1. copper selenophosphate (space group P-43m, #215): OFR2 density of states within about 0.4 eV of the Fermi level 0.389 states/eV per atom
2. Sr3Zr2RuO9 (space group P4/mmm, #123), neutral ruthenium self-interstitial (Ru(i)), periodic cell with 30 atoms: r2SCAN density of states within about 0.4 eV of the Fermi level 0.220 states/eV per atom, spin polarisation near the Fermi level -86.50 %, net spin moment of the cell 4.08 μB, largest spin moment on one atom 1.079 μB